Calculated properties

crystal  symmetry  theory  magnetic moment [μB/atom]
PdIrVO6  P-31c  r2SCAN  0.0
monoclinic PuTl₄Cl₇  C2/m, No. 12  r2SCAN+rVV10  0.0
trigonal PtMgSbO₆  P3̄1c, No. 163  r2SCAN  0.1
triclinic UCrCsS₄  P1̄, No. 2  r2SCAN+rVV10  0.7
tetragonal Ni₂YbSi₂  I4/mmm, No. 139  r2SCAN  0.0
CsEuBi  P4/nmm  r2SCAN+rVV10  2.3
orthorhombic GaCuKF₆  Pnma, No. 62  r2SCAN+U  0.0
cubic MoNaRb₂Cl₆  Fm3̄m, No. 225  r2SCAN+U+rVV10  0.0